First-principles data

Calculations on Cu2Ga2S3Te (C2) with HSE06 yield an effective mass of electrons of 0.17 mₑ. With MS2, we obtain for rhombohedral BiAlO3 (R3c) (+2.4% uniaxial strain along [11-20]) an effective mass of electrons of 0.35 mₑ.